First-principles data

Within RPA, on RPBE's structures, the (112) surface of CaPd2Si2 [I4/mmm] (sites: 1) is found to have an adsorption energy of H in the RPA of -0.44 eV, an adsorption energy of CO in the RPA of -0.30 eV and an adsorption energy of H less that of CO in the RPA of -0.14 eV.